First-principles data

| formula | symmetry | case | method | remark | result | experiment |
|---|---|---|---|---|---|---|
| L10 NiFe | P4/mmm | +1.5% uniaxial strain parallel to [001] | PBEsol | - | density of states within about 0.2 eV of the Fermi energy 0.646 states/eV per atom; mean magnitude of the group velocity on the Fermi surface 4.622 10⁵ m/s; spin polarization around the Fermi energy -41.69 %; maximum local spin moment 2.680 Bohr magnetons | unstrained Fe0.5Ni0.5 (alloy, Fm-3m): ordered moment 2.54 μB (single crystal, for Fe, 300 K, disordered, neutron scattering) |
| ZrReS3Te | P3m1 | (0001) in-plane biaxial strain of +2.4%, no out-of-plane cell relaxation | r2SCAN | - | density of states within about 0.2 eV of the Fermi energy 0.629 states/eV per atom | - |
| ordered In0.5Ga1.5NSb | R3m | - | PBE | - | density of states within about 0.2 eV of the Fermi energy 0.217 states/eV per atom | - |
| Re3B | Cmcm | +1% uniaxial strain parallel to [010] | PBE | - | density of states within about 0.2 eV of the Fermi energy 0.562 states/eV per atom; strain energy 1.516 meV atom⁻¹; σ_uniaxial (tensile > 0) 3.817 GPa | - |
| sodium disulfide (NaS) | P6_3/mmc | NiAs-type before relaxation | PBE+D3(BJ) | - | density of states within about 0.2 eV of the Fermi energy 0.764 states/eV per atom; mean magnitude of the group velocity on the Fermi surface 4.095 10⁵ m/s | - |
| ordered ZnS0.25Se0.75 | Pmm2 | at 6 GPa | LDA | doubtful: the average over energy may be far from the value at the Fermi level itself, and can even change the other way | density of states within about 0.2 eV of the Fermi energy 0.232 states/eV per atom | - |
| gray antimony (Sb) | - | -0.5% (0001) biaxial strain | PBEsol | doubtful | density of states within about 0.2 eV of the Fermi energy 0.082 states/eV per atom | - |
| CoNiAl4 | R-3m | - | LDA | - | density of states within about 0.2 eV of the Fermi energy 0.507 states/eV per atom | - |
| MnCoPtNi | Pmmm | -0.75% biaxial strain in the (100) plane | PBEsol | doubtful | density of states within about 0.2 eV of the Fermi energy 1.097 states/eV per atom; spin polarization around the Fermi energy 32.69 % | - |
| lithium cuprate (Li2CuO2) | C2/c | -1% uniaxial strain parallel to [100] | PBEsol | - | density of states within about 0.2 eV of the Fermi energy 0.685 states/eV per atom; strain energy 0.362 meV atom⁻¹; σ_uniaxial (tensile > 0) -1.160 GPa | - |
| SrBaRu2O6 | Fm-3m | -4.5% biaxial strain in the (001) plane | PBEsol | - | density of states within about 0.2 eV of the Fermi energy 0.715 states/eV per atom; maximum local spin moment 0.000 Bohr magnetons | - |
| CrMoN2 | P4/mmm | - | PBEsol | - | density of states within about 0.2 eV of the Fermi energy 0.735 states/eV per atom; mean magnitude of the group velocity on the Fermi surface 3.750 10⁵ m/s; spin polarization around the Fermi energy 11.32 %; maximum local spin moment 2.277 Bohr magnetons | - |